[PET-OMat-S (machine-learned potential)] CoCuAl2 (space group Pmn21, no. 31): Hill-averaged shear modulus GH = 29.56 GPa, modulus of elasticity (Hill average) = 82.78 GPa
[GGA-PBE] IrPtGeSi (space group Pmc21, no. 26), neutral nitrogen in an interstitial position, relative to the pure elements, supercell of 32 atoms (remark: doubtful: it includes the strain energy of another functional's geometry): formation energy = 3.0 eV
[GGA-PBE] rock-salt LaSe (space group Fm-3m), (110) surface, 8.5 Å film (remark: doubtful: it includes the strain energy of another functional's geometry): surface formation energy = 0.8 J m⁻²
[rev-vdW-DF2] TaSeTe (space group P-6m2, no. 187), niobium at the tantalum position (next to 6 Te), 1-in-8 replacement: a-axis length = 3.537 angstrom, lattice parameter c = 13.51 angstrom, mean dopant-site bond length (CN = 6) = 2.807 angstrom, volume change per atom = -0.106 %
[r²SCAN] GeSi3C3Sn (space group P3m1, no. 156), antimony at the germanium position, 1-in-4 replacement: energy of substitution = 1.8 eV
[r²SCAN] ordered Si0.25Ge0.75C (space group P-43m, no. 215), antimony at the silicon position, 1-in-4 replacement (remark: doubtful: the moment doesn't fit the electron count, so bands are partly filled on this k-mesh): total magnetization of the cell = 0.736 μB, maximum local spin moment = 0.026 μB
[GGA-PBE] MnIn2O4 (space group I41/amd, no. 141), bromine at the oxygen position, 1-in-16 replacement (remark: doubtful): total magnetization of the cell = 0.037 μB, maximum local spin moment = 4.042 μB
[PW91] Ga3P2N (space group Cmc21, no. 36) (remark: doubtful: it includes the strain energy of another functional's geometry): enthalpy of formation = -0.3 eV atom⁻¹